{"formula": "Hf2PdZnGe2", "sg": "Pmc21", "xc": "r2SCAN meta-GGA", "Hf 5d contribution to N(EF) in states per eV per Hf atom": 1.23, "Pd 4d contribution to N(EF) in states per eV per Pd atom": 0.32, "Zn 3d contribution to N(EF) in states per eV per Zn atom": 0.029, "Ge 4s contribution to N(EF) in states per eV per Ge atom": 0.022, "Ge 4p contribution to N(EF) in states per eV per Ge atom": 0.19}